First-principles data

Compound, Symmetry, System, experiment, Functional, Remark, Result
(0 1 0)-oriented SrLaCuTe3 surface, No. 11, 4.4 Å film, -, WC, -, E_vac − E_CBM 3.00 eV
(1 0 0)-oriented Y2PdGe surface, No. 11, 10.8 Å film, -, HSEsol, -, calculated band gap 0.00 eV
Tl2GeS3, No. 2, "Bi_{Ge} center, 1 in 6", undoped Tl2GeS3 (P-1): band gap = 2.3 eV, r2SCAN, -, calculated largest eigenvalue gap in the neighborhood of the Fermi level 1.646 eV; calculated highest occupied to lowest unoccupied eigenvalue gap 0.000 eV
CaCu3Sn4O12, Im-3, "neutral Sn vacancy, 40-atom cell, from the pure elements", -, SevenNet-0 (machine-learned potential), -, energy of formation 5.85 eV
CrPt6Au, No. 123, "Ga_{Pt} center (next to 4 Au and 8 Pt), 1 in 24", -, r2SCAN, -, energy of substitution -1.10 eV
GaAlBN3, No. 4, "neutral V_{Ga} center, 36-atom cell, from the pure elements", -, PBEsol, doubtful: the cell isn't fully relaxed, energy of formation 6.31 eV
Li2BF5, No. 141, "neutral V_{B} center, 32-atom cell, from the pure elements", -, LAK, doubtful: it includes the strain energy of another functional's geometry, energy of formation 14.72 eV
Sr2FeReO6, I4/m, "(100) surface, 5.5 Å film", -, r2SCAN, -, E_vac − E_VBM 3.95 eV
CdCN2, R-3m, "Cr substituting for Cd, 1 in 8", -, PBEsol+SOC, -, total spin magnetic moment of the cell 4.001 μ_B; largest atomic spin magnetic moment 3.470 μ_B; highest atom-resolved orbital moment m_L in absolute value 0.042 μ_B
TiNi3Si8, No. 166, "Pd_{Ni} center (site 2 of 2), 1 in 12", -, MS0, -, mean density of states in a window of roughly ±0.4 eV centred on E_F 0.364 states/eV per atom
1T-PtSe2, P-3m1, "Zr substituting for Pt, 1 in 9", -, r2SCAN+rVV10, -, mean density of states in a window of roughly ±0.4 eV centred on E_F 0.220 states/eV per atom
(11-20)-oriented Ti3CrN4 surface, No. 166, 4.5 Å film, -, PBEsol, -, electron work function 3.68 eV
Mg4RhAu, No. 10, -, -, r2SCAN, -, atomic volume 17.6 A^3/atom
CaV2O5, No. 11, "Na_{Ca} center, 1 in 4", -, PBEsol, doubtful: it relaxed to a cell whose proportions differ from the given one's by over 8%, total spin magnetic moment of the cell 0.014 μ_B; largest atomic spin magnetic moment 0.671 μ_B
Mg2Pt3Ga2, No. 166, "Al_{Ga} center, 1 in 14", -, PBEsol, -, mean density of states in a window of roughly ±0.4 eV centred on E_F 0.239 states/eV per atom
GeO, No. 29, "free-standing 2D crystal, 2 layers", -, LDA, -, E_vac − E_VBM 5.22 eV